Task: estimate the PET-MAD-S 1.6+D3(BJ) (machine-learned potential) result for cubic K2AgAlCl6 (Fm-3m) (ε_biax = -0.8% in the (001) plane).
Answer: E(ε) − E(0) 0.685 meV atom⁻¹ and mean in-plane normal stress in the tension-positive convention -0.576 GPa

Q: What does r²SCAN+D3(BJ) give for orthorhombic PAsO4 (Pnma) (under biaxial strain of -3% in the (100) plane, other dimensions fixed)?
A: The E(ε) − E(0) is 15.19 meV atom⁻¹ and the mean in-plane normal stress in the tension-positive convention is -6.405 GPa.

Task: estimate the MACE-MPA-0 (machine-learned potential) result for WMoN2 (P3m1) (+0.75% uniaxial strain along [0001]).
Answer: E(ε) − E(0) 0.556 meV atom⁻¹ and uniaxial tensile stress (negative in compression) 2.003 GPa

Task: estimate the DFT (PBE) result for rhombohedral InGa6Sb7 (R3m) (+2% [11-20] uniaxial strain, lateral dimensions fixed).
Answer: E(ε) − E(0) 2.643 meV atom⁻¹ and uniaxial tensile stress (negative in compression) 1.446 GPa